Calculated properties

YScInN3 (100) surface (P4/nmm), film 6.6 angstroms in thickness by DFT-r2SCAN → CBM depth below vacuum 2.98 eV
Au3In2Bi (Cmcm), (010) surface, 7.7 Å film by DFT-r2SCAN → electron work function 4.11 eV
In3Al3PAs5 (Pm), Zn substituting for Al (next to 3 As and 1 P), 1 in 6 by DFT-r2SCAN → a-axis length 7.174 Å, b-axis lattice constant 4.093 Å, unit cell dimension c 10.22 Å, average distance from the dopant site to its 4 nearest neighbors 2.474 Å, per-atom volume change ΔV/V0 -0.359 %
Pd3Ni4Ge4 (Imm2), aluminum incorporated on the germanium sublattice (9-fold site), site fraction 1/12 by HSE03 → mean density of states in a window of roughly ±0.4 eV centred on EF 0.329 states/eV per atom
Co5NiGa6, film, in (010) orientation,, approximately 12 Å thick, {110} in cubic notation, with iron replacing the outermost cobalt by DFT-HSE06 → mean density of states in a window of roughly ±0.2 eV centred on EF 0.223 states/eV per atom, spin polarization near the Fermi level 14.12 %, max. atomic spin moment ms 2.912 Bohr magnetons
hexagonal CdS, rhenium incorporated on the cadmium sublattice, site fraction 1/18 by DFT (LDA) (remark: doubtful: it includes the strain energy of another functional's geometry) → energy of substitution 4.21 eV
D019 Ti3Al, iron incorporated on the titanium sublattice, site fraction 1/18 by DFT-r2SCAN (remark: doubtful: the moment doesn't fit the electron count, so bands are partly filled on this k-mesh) → net μ_spin per cell 3.487 Bohr magnetons, max. atomic spin moment ms 2.857 Bohr magnetons
ordered CdS0.2Se0.8 (100) surface (Immm), film 3.9 angstroms in thickness by DFT-r2SCAN → ionisation energy 5.78 eV
beta-Ni2P2O7 (110) surface, film 5.0 angstroms in thickness by DFT-PBEsol (remark: not the ground state) → surface energy σ 0.59 J/m²
Ta2WMoSe8 (P3m1), I substituting for Se (site 1 of 8), 1 in 24 by HSE06+D3(BJ) → energy of substitution 0.02 eV
InGaSb2 (Pmn21), (100) surface, 11.1 Å film by DFT-r2SCAN → surface energy σ 0.51 J/m²
SrVNiAs2 (I-4m2), copper incorporated on the nickel sublattice, site fraction 1/5 by PET-OMat-S (machine-learned potential) → energy of substitution 0.44 eV
Sn2PtSe6 (P-31m), freestanding sheet, 1 ML by r²SCAN+rVV10 → cleavage energy 0.27 J/m²
ordered Sn0.25Si0.25Ge0.5 (P3m1), arsenic incorporated on the germanium sublattice (site 2 of 8), site fraction 1/24 by DFT-PBEsol → energy of substitution 0.24 eV
MnZn3Te4 (P-42m), copper incorporated on the zinc sublattice (site 2 of 2), site fraction 1/12 by PBEsol+DMFT → max. long-lived d moment (PM state) 4.747 Bohr magnetons, largest unscreened (instantaneous) d-shell local moment 4.775 Bohr magnetons
Zr4PtAg (P4/mmm), Al substituting for Pt, 1 in 4 by DFT-HSE06 → energy of substitution 1.79 eV